Simulation summary

With rev-vdW-DF2, we obtain for the elementary step RuOF* → RuO* + F* on Zn-covered Ru(0001) with 13.8 preadsorbed Zn atoms per nm² (in-plane cell area 1.02 nm²) a Ru-F distance in the transition state (breaking bond) of 2.67 Å, a magnitude of the transition state's imaginary frequency (rigid slab) of 140 cm-1, a net Bader charge on the adsorbate in the transition state of -1.43 e and a zero-point correction to the forward barrier of -0.01 eV.